Computed values

Ga4Se3STe2 (Cm) by SevenNet-l3i5 (machine-learned potential) => G_Hill 11.25 GPa, VRH Young's modulus 29.08 GPa, ω_max(Γ) of the simulation cell 321.3 cm⁻¹, Poisson's ratio νH in the Hill approximation 0.292, longitudinal sound speed in the polycrystalline material 2.914 km/s, polycrystalline transverse sound velocity 1.579 km/s
Au2NiRhO4 (R-3m, rhombohedral), (1,1) superlattice by PET-OMat-S (machine-learned potential) => G_Hill 41.57 GPa, VRH Young's modulus 114.1 GPa, stiffness matrix element C11 184.1 GPa, stiffness matrix element C12 104.7 GPa, stiffness matrix element C13 112.1 GPa, stiffness matrix element C33 387.3 GPa
MgZnC (R-3m, rhombohedral), (2,2) superlattice by SevenNet-l3i5 (machine-learned potential) => G_Hill 77.62 GPa, VRH Young's modulus 192.1 GPa, Poisson's ratio νH in the Hill approximation 0.238, longitudinal sound speed in the polycrystalline material 6.971 km/s, polycrystalline transverse sound velocity 4.089 km/s, Debye temperature derived from elastic moduli 587.5 K
Ca6SnGeO2 (P4/mmm, tetragonal), (1,1) superlattice by DFT-PBEsol => G_Hill 50.65 GPa, VRH Young's modulus 119.2 GPa, Poisson's ratio νH in the Hill approximation 0.176, longitudinal sound speed in the polycrystalline material 5.949 km/s, polycrystalline transverse sound velocity 3.728 km/s, Debye temperature derived from elastic moduli 442.1 K
Ir3SiGe (P2/m), 1 + 1 superlattice by PET-OMat-S (machine-learned potential) => G_Hill 84.89 GPa, VRH Young's modulus 225.9 GPa, Poisson's ratio νH in the Hill approximation 0.331, longitudinal sound speed in the polycrystalline material 4.744 km/s, polycrystalline transverse sound velocity 2.386 km/s, Debye temperature derived from elastic moduli 322.4 K
Ca2CdZnSe4 (Pmm2) by PET-MAD-S 1.6+D3(BJ) (machine-learned potential) => G_Hill 8.69 GPa, VRH Young's modulus 24.47 GPa, Poisson's ratio νH in the Hill approximation 0.408, longitudinal sound speed in the polycrystalline material 3.740 km/s, polycrystalline transverse sound velocity 1.472 km/s, Debye temperature derived from elastic moduli 160.4 K
Ca2Al2Ga2SnGe (Cmmm), 1 + 1 superlattice by PET-OMAD-S (machine-learned potential) => G_Hill 31.91 GPa, VRH Young's modulus 79.77 GPa, ω_max(Γ) of the simulation cell 270.7 cm⁻¹, Poisson's ratio νH in the Hill approximation 0.250, longitudinal sound speed in the polycrystalline material 4.482 km/s, polycrystalline transverse sound velocity 2.588 km/s
ScInN2 (Cmmm, orthorhombic), (1,1) superlattice by PET-OMat-S (machine-learned potential) => G_Hill 36.57 GPa, VRH Young's modulus 99.48 GPa, ω_max(Γ) of the simulation cell 620.4 cm⁻¹, Poisson's ratio νH in the Hill approximation 0.360, longitudinal sound speed in the polycrystalline material 5.864 km/s, polycrystalline transverse sound velocity 2.741 km/s
NbCo4Cu (F-43m, cubic) by MACE-MPA-0 (machine-learned potential) => G_Hill 82.08 GPa, VRH Young's modulus 217.5 GPa, stiffness matrix element C11 299.4 GPa, stiffness matrix element C12 161.1 GPa, stiffness matrix element C44 92.05 GPa, Poisson's ratio νH in the Hill approximation 0.325
TiV2Mo (Immm, orthorhombic) by PET-OMat-S (machine-learned potential) => G_Hill 39.55 GPa, VRH Young's modulus 109.6 GPa, Poisson's ratio νH in the Hill approximation 0.386, longitudinal sound speed in the polycrystalline material 5.567 km/s, polycrystalline transverse sound velocity 2.400 km/s, Debye temperature derived from elastic moduli 328.4 K
ScCoB2 (Amm2) by MACE-MPA-0 (machine-learned potential) => G_Hill 66.45 GPa, VRH Young's modulus 170.6 GPa, ω_max(Γ) of the simulation cell 879.5 cm⁻¹, Poisson's ratio νH in the Hill approximation 0.284, longitudinal sound speed in the polycrystalline material 7.010 km/s, polycrystalline transverse sound velocity 3.851 km/s
Sc2SeSF2 (Pmm2), 3 + 3 superlattice by PET-MAD-S 1.6 (machine-learned potential) => G_Hill 52.57 GPa, VRH Young's modulus 135.9 GPa, Poisson's ratio νH in the Hill approximation 0.293, longitudinal sound speed in the polycrystalline material 6.275 km/s, polycrystalline transverse sound velocity 3.396 km/s, Debye temperature derived from elastic moduli 462.6 K
Y2AuZn (Pmma, orthorhombic) by MACE-MPA-0 (machine-learned potential) => G_Hill 30.52 GPa, VRH Young's modulus 79.66 GPa, Poisson's ratio νH in the Hill approximation 0.305, longitudinal sound speed in the polycrystalline material 3.723 km/s, polycrystalline transverse sound velocity 1.971 km/s, Debye temperature derived from elastic moduli 229.8 K
VAu2 (C2/m, monoclinic) by PET-OMAD-S (machine-learned potential) => G_Hill 59.29 GPa, VRH Young's modulus 159.6 GPa, Poisson's ratio νH in the Hill approximation 0.346, longitudinal sound speed in the polycrystalline material 3.984 km/s, polycrystalline transverse sound velocity 1.933 km/s, Debye temperature derived from elastic moduli 259.3 K
Cu2As2SeS (P21/c, monoclinic), (2,2) superlattice by MACE-MPA-0 (machine-learned potential) => G_Hill 19.46 GPa, VRH Young's modulus 52.20 GPa, Poisson's ratio νH in the Hill approximation 0.341, longitudinal sound speed in the polycrystalline material 3.980 km/s, polycrystalline transverse sound velocity 1.955 km/s, Debye temperature derived from elastic moduli 236.6 K
Ta2Mo2CoIrRh2 (Pmmm, orthorhombic), (1,1) superlattice by PET-OMat-S (machine-learned potential) => G_Hill 97.16 GPa, VRH Young's modulus 257.7 GPa, Poisson's ratio νH in the Hill approximation 0.326, longitudinal sound speed in the polycrystalline material 5.182 km/s, polycrystalline transverse sound velocity 2.631 km/s, Debye temperature derived from elastic moduli 356.4 K
NbAu4Ag (P4/mmm, tetragonal) by PET-MAD-S 1.6 (machine-learned potential) => G_Hill 34.45 GPa, VRH Young's modulus 94.81 GPa, stiffness matrix element C11 186.3 GPa, stiffness matrix element C12 103.0 GPa, stiffness matrix element C13 103.3 GPa, stiffness matrix element C33 158.7 GPa
MoPt2Pd2 (C2/m, monoclinic) by MACE-MPA-0 (machine-learned potential) => G_Hill 98.29 GPa, VRH Young's modulus 260.1 GPa, ω_max(Γ) of the simulation cell 194.5 cm⁻¹, Poisson's ratio νH in the Hill approximation 0.323, longitudinal sound speed in the polycrystalline material 4.983 km/s, polycrystalline transverse sound velocity 2.547 km/s
Sc3PS2 (Immm, orthorhombic) by PET-OMat-S (machine-learned potential) => G_Hill 57.59 GPa, VRH Young's modulus 143.8 GPa, ω_max(Γ) of the simulation cell 348.6 cm⁻¹, Poisson's ratio νH in the Hill approximation 0.248, longitudinal sound speed in the polycrystalline material 7.006 km/s, polycrystalline transverse sound velocity 4.055 km/s
BaSrAu2As2 (P-3m1), 1 + 1 superlattice by MACE-MPA-0 (machine-learned potential) => G_Hill 31.65 GPa, VRH Young's modulus 79.09 GPa, ω_max(Γ) of the simulation cell 143.8 cm⁻¹, Poisson's ratio νH in the Hill approximation 0.249, longitudinal sound speed in the polycrystalline material 3.455 km/s, polycrystalline transverse sound velocity 1.996 km/s
Ru2Ge (Pnma, orthorhombic) by MACE-MPA-0 (machine-learned potential) => G_Hill 92.95 GPa, VRH Young's modulus 250.9 GPa, ω_max(Γ) of the simulation cell 253.6 cm⁻¹, Poisson's ratio νH in the Hill approximation 0.350, longitudinal sound speed in the polycrystalline material 6.097 km/s, polycrystalline transverse sound velocity 2.931 km/s
Fe6SiGe (P-4m2, tetragonal), (2,2) superlattice by PET-OMat-S (machine-learned potential) => G_Hill 79.81 GPa, VRH Young's modulus 204.3 GPa, Poisson's ratio νH in the Hill approximation 0.280, longitudinal sound speed in the polycrystalline material 5.810 km/s, polycrystalline transverse sound velocity 3.212 km/s, Debye temperature derived from elastic moduli 469.4 K
MoWFe6 (Amm2, orthorhombic), (1,1) superlattice by EAM (force field) => G_Hill 91.04 GPa, VRH Young's modulus 238.3 GPa, ω_max(Γ) of the simulation cell 308.4 cm⁻¹, Poisson's ratio νH in the Hill approximation 0.309, longitudinal sound speed in the polycrystalline material 5.683 km/s, polycrystalline transverse sound velocity 2.989 km/s
SrO (strontium oxide) (P63/mmc, hexagonal) by DFT-r2SCAN => G_Hill 48.80 GPa, VRH Young's modulus 124.0 GPa, stiffness matrix element C11 155.5 GPa, stiffness matrix element C12 68.11 GPa, stiffness matrix element C13 32.31 GPa, stiffness matrix element C33 238.6 GPa [experiment: SrO (cubic, Fm-3m): shear modulus = 59 GPa (293 K, polycrystal average from single-crystal data), Young's modulus = 143 GPa (293 K, polycrystal average from single-crystal data)]